| Compound | Symmetry | Method | Result |
|---|---|---|---|
| intermetallic Mg<sub>8</sub>Ir<sub>2</sub>Cu | C2/m | r²SCAN | DOS(E<sub>F</sub>) 0.34 per eV per atom |
| protactinium neptunium vanadium oxide PaNpVO<sub>6</sub> | P-31c | r²SCAN | formation energy -3.4 eV per atom |
| intermetallic Cu<sub>3</sub>Ag | P4/nmm | r²SCAN | Re(ε) at 633 nm -11; imaginary part of the dielectric constant at a wavelength of 633 nm 6.1 |
| lanthanum iridium gallium arsenide La<sub>2</sub>Ir<sub>4</sub>GaAs<sub>3</sub> | P-4m2 | r²SCAN | mean Bader effective charge Q<sub>B</sub> of La 1.61 e; mean Bader effective charge Q<sub>B</sub> of Ir -0.85 e; mean Bader effective charge Q<sub>B</sub> of Ga 0.51 e; mean Bader effective charge Q<sub>B</sub> of As -0.11 e |
| Bi<sub>2</sub>CuO<sub>3</sub>(SO<sub>4</sub>) | C2/c | r²SCAN | average electron effective mass 4.60 mₑ |
| magnesium gold phosphide MgAuP | P3m1 | r²SCAN | average volume per atom 20 Å³/atom |
| potassium silver hafnium sulfide KAg<sub>3</sub>HfS<sub>4</sub> | P-43m | r²SCAN+rVV10 | mean Bader effective charge Q<sub>B</sub> of K 0.84 e; mean Bader effective charge Q<sub>B</sub> of Ag 0.35 e; mean Bader effective charge Q<sub>B</sub> of Hf 2.03 e; mean Bader effective charge Q<sub>B</sub> of S -0.98 e |
| yttrium gold bismuth selenide Y<sub>4</sub>AuBiSe<sub>2</sub> | P2/m | r²SCAN+rVV10 | per-atom electron population of the occupied Y(4d) states 2.1; E<sub>F</sub>-referenced center of mass of the occupied Y 4d partial DOS -2.89 eV; per-atom electron population of the occupied Au(5d) states 9.6; E<sub>F</sub>-referenced center of mass of the occupied Au 5d partial DOS -5.08 eV; per-atom electron population of the occupied Bi(6s) states 1.6; E<sub>F</sub>-referenced center of mass of the occupied Bi 6s partial DOS -11.38 eV |
| rubidium tin molybdenum fluoride RbSn<sub>2</sub>MoF<sub>8</sub> | P-1 | r²SCAN+U | mean Bader effective charge Q<sub>B</sub> of Rb 0.92 e; mean Bader effective charge Q<sub>B</sub> of Sn 1.60 e; mean Bader effective charge Q<sub>B</sub> of Mo 2.15 e; mean Bader effective charge Q<sub>B</sub> of F -0.78 e |
| manganese niobium sulfide MnNb<sub>2</sub>S<sub>6</sub> | C2/m | r²SCAN+rVV10 shifted to the HSE06 gap | RI (λ = 589 nm, close to the ac-plane normal) 2.86; n (λ = 589 nm, E at 18° to a) 3.31; RI at 589 nm (45° from the c axis) 4.20 |
| Sc<sub>2</sub>Zr<sub>2</sub>CBi<sub>2</sub> | I4/mmm | r²SCAN | formation energy -0.7 eV per atom |
| intermetallic ScAuGa<sub>5</sub> | P4/mmm | r²SCAN | volume-specific absorption cross-section σ<sub>abs</sub>/V of a small sphere in H₂O (400–700 nm) 12 μm²/μm³; volume-specific absorption cross-section σ<sub>abs</sub>/V of a small sphere in H₂O (700–1350 nm) 3.4 μm²/μm³ |
| intermetallic Ca<sub>3</sub>Ag<sub>8</sub>Sn | R3m | r²SCAN | interband part of Im ε(ω) at a photon energy of 3 eV 6.1; interband part of Im ε(ω) at a photon energy of 5 eV 3.5 |
| Sc4NSe2S | P2/m | r²SCAN | R at λ = 450 nm 25 %; R at λ = 550 nm 29 %; R at λ = 633 nm 36 %; R at λ = 650 nm 38 % |
| sodium lithium cobalt chloride NaLiCoCl<sub>4</sub> | C2 | HSE | calculated electronic band gap 4.5 eV |
| IrP<sub>2</sub>O<sub>7</sub> | P-1 | r²SCAN | hole effective mass along a direction 13° from [111] 7.5 mₑ; hole effective mass along a direction 24° from [1−10] 11 mₑ; hole effective mass along a direction 13° from [11−1] 20 mₑ |